Computed values

## a free-standing (100) film of 6 cation layers cut from non-polar orthorhombic (Pbcn) Hf0.5Zr0.5O2, indexed on a 4.9 × 5.7 × 5.2 Å cell, Hf and Zr in alternate planes, with 2 H2O taken up on each face per 30 Å² cell
r2SCAN on r2SCAN+rVV10 geometries results
remark: not checked against measurements; sensitive to the arrangement of H
unsigned vacuum potential jump ΔV$_{vac}$ between opposite faces: 0.00 eV

## unsupported 6-cation-layer ZrO$_{2}$ (100) slab cleaved from the monoclinic P21/c phase, HCl coverage of 2 per 28 Å² on each side
r2SCAN+rVV10 results
remark: not checked against measurements; sensitive to the arrangement of H
unsigned vacuum potential jump ΔV$_{vac}$ between opposite faces: 0.00 eV
ionization energy shift with respect to the bare film (referenced to the bulk band edge, average of both faces): 0.86 eV

## Pca2_1 HfO$_{2}$ (010) slab in vacuum (6 cation layers), bulk P along [001], NH$_{3}$ surface density of 1 per 26 Å² on each of the two faces
HSE06 on r2SCAN+rVV10 geometries results
remark: not checked against measurements; sensitive to the arrangement of H
unsigned vacuum potential jump ΔV$_{vac}$ between opposite faces: 0.01 eV
ionization energy shift with respect to the bare film (referenced to the bulk band edge, average of both faces): -2.09 eV